First-principles data

rev-vdW-DF2 gives the band of the O-H stretch of OH bonded to Al and In (one mode per cell) at the reacting site after the step O-H* + AlMe3 → O-AlMe2* + CH4 on amorphous InGaZnO4 surface with 6.9 OH groups per nm² (supercell cross-section 1.2 nm²) (remark: one small patch, and a learned potential made the glass; the product may have lower forms) a mean length of the bonds involved in the stretch of 0.971 Å.